Computed values

Ni$_{16}$GaSi$_{31}$ in R3m, #160 / DFT (r2SCAN) / volumetric mass density: 4.99 g/cm^3 / formation energy with respect to competing phases: 63 meV atom⁻¹ / cohesive energy: 4.92 eV atom⁻¹ / DOS at the Fermi level: 0.25 per eV per atom